Computed values

the gas-phase ligand exchange RuH2(O)F2 + AlH3 → RuH3(O)F + AlH2F; ωB97X-D3(BJ) (remark: a species has a lower, rearranged form); d(Ru-F) for the reacting bond of reactant 1 1.87 angstrom; Ru–F Mayer bond order in the first reactant (reacting bond) 0.75; Hirshfeld charge q_Ru in reactant 1 0.75 e
the transition state of the gas-phase protolysis RuF5 + HN(CH3)2 → Ru(N(CH3)2)F4 + HF, quartet path; ωB97X-D3(BJ); bond-breaking Ru···F distance 2.18 angstrom; order of the breaking ruthenium-fluorine bond from Mayer analysis 0.37; bond-breaking H···N distance 1.61 angstrom; order of the breaking hydrogen-nitrogen bond from Mayer analysis 0.16; Ru-N distance (forming bond) 1.96 angstrom; Mayer's bond order for the nascent ruthenium-nitrogen bond 0.91
vapor-phase SiCl2 insertion into a bond of RuF5 producing Ru(SiCl2F)F4; ωB97X-D3(BJ) (remark: a species has a lower, rearranged form); r(Ru···F) in the product (cleaved bond) 3.22 angstrom; MBO(Ru···F) for the cleaved bond in the product 0.00; Ru–Si internuclear separation for the product's new bond 2.42 angstrom; Mayer bond order (MBO) of the newly formed Ru–Si bond in the product 0.83; Si–F internuclear separation for the product's new bond 1.57 angstrom; Mayer bond order (MBO) of the newly formed Si–F bond in the product 1.24